| Formula | Space group | System | Theory | Result |
|---|---|---|---|---|
| RhPd2Cu9 | #123 | neutral copper monovacancy (site 3 of 4), periodic cell with 48 atoms | DFT-r2SCAN | average displacement of first-nearest-neighbor atoms away from the defect site -0.017 angstrom; largest atomic shift in the host crystal 0.079 angstrom |
| SrMoF6 | #87 | - | SevenNet-0 (machine-learned potential) | C44 4.13 GPa; Poisson's ratio from the Hill-averaged bulk and shear moduli 0.281 |